[rev-vdW-DF2//r²SCAN+rVV10] hexafluoroacetylacetone (enol) adsorbed on hydroxylated monoclinic HfO2(-111), with 2.3 terminal OH, 2.3 bridging OH and 2.3 H2O per nm², coverage 0.76 per nm², reacted: split into C5HO2F6 (on Hf) and H (on O), 1 O-H bond opened (remark: not checked against measurements; other products may be lower): ΔE_ads, reactive, from the gas phase (exothermic < 0) = -1.30 eV